Calculated properties

When Ga2Ge2Te7 in No. 12 (using the Sc2Ge2Te7 cell parameters) is calculated with r²SCAN-L, the density of states within about 0.4 eV of the Fermi level is 0.566 states/eV per atom.
We ran r²SCAN on Sr4Zr3O10 in No. 139 ([110] axis strained uniaxially by +1%) and found that its energy relative to the unstrained cell is 0.843 meV/atom and its uniaxial stress, positive in tension is 1.959 GPa.
We ran r²SCAN on LiCoFeO3 in No. 5 and found that its formation energy is -1.64 eV per atom.
When Sc3IrO6 in No. 148 (-1% isotropic strain within the (0001) plane) is calculated with GGA-PBEsol, the volume is 11.5 Å³ per atom.
When CoIr2Pd2 in No. 139 is calculated with MACE-MPA-0 (machine-learned potential), the elastic constant C44 is 130.9 GPa, the Poisson's ratio (Hill average) is 0.309, the longitudinal speed of sound in a polycrystal is 5.025 km/s, the transverse speed of sound in a polycrystal is 2.644 km/s and the elastic Debye temperature is 364.4 K.
When Ga2SeSTe in No. 9 (+3% [010]/[001] shear strain) is calculated with r²SCAN, the onset of strong absorption (10 per μm) is 2.856 eV, the reflectance at 589 nm is 23.66 %, the refractive index at 589 nm is 2.894, the extinction coefficient at 589 nm is 0.000, the refractive index at 193 nm is 1.988 and the extinction coefficient at 193 nm is 1.979.
We ran GGA-PBEsol on CsPbInCl6 in No. 149 (remark: doubtful) and found that its hole mass (harmonic mean over directions) is 7.545 m_e.
We ran r²SCAN on Pt8Cu3AgGa4 in No. 71 (P = 5 GPa) and found that its density of states within about 0.4 eV of the Fermi level is 0.243 states/eV per atom.
When ordered Sc0.25Al0.75N in No. 160 is calculated with PET-OMat-S (machine-learned potential), the elastic constant C44 is 57.91 GPa and the Poisson's ratio (Hill average) is 0.282.
We ran rev-vdW-DF2 on CuSn3Zn2O6 in No. 35 and found that its formation energy is -1.16 eV per atom.
We ran r²SCAN+D3(BJ) on HfTaNb2S8 in C2/m (+1% biaxial strain in the (100) plane) and found that its calculated band gap is 0.00 eV.
When Sr3Y2MoO9 in No. 164 is calculated with HSE, the volume is 14.8 Å³ per atom.